| crystal | symmetry | system | theory | remark | result |
|---|---|---|---|---|---|
| additional niobium atom in the amorphous W2C matrix | - | initially placed in the largest voids and relaxed, averaged over sites | DFT (r2SCAN) | a learned potential made the glass | QTAIM charge of Nb at the equilibrium position 1.27 e; Bader volume of Nb at its equilibrium site 12.8 Å^3; on-site magnetic moment of niobium in its relaxed configuration 0 μ_B; nearest-neighbor distance of Nb in the relaxed structure 2.17 Å |
| Al1 C1 Ti2 | P6_3/mmc | vacancy-mediated Nb diffusion, replacing aluminum, with an aluminum-site vacancy as its partner | DFT (r2SCAN) | - | net Bader charge of the Nb atom in the transition state -0.94 e; local magnetic moment on Nb in the transition state 0 μ_B; saddle-point relaxation volume 2.0 Å^3; shortest Nb-Ti interatomic distance at the saddle point 2.61 Å; shortest Nb-Al interatomic distance at the saddle point 2.73 Å |
| additional niobium atom in the amorphous Ti38B25N37 matrix | - | initially placed in the largest voids and relaxed, averaged over sites | DFT (r2SCAN) | a learned potential made the glass | Bader charge of Nb at the transition state of the easiest hop 1.41 e; Nb Bader volume in the transition state for the lowest-barrier migration hop 13.6 Å^3; magnetic moment of Nb at the easiest hop's saddle 0 μ_B; dNN(Nb) at the saddle point of the lowest-barrier hop 2.04 Å |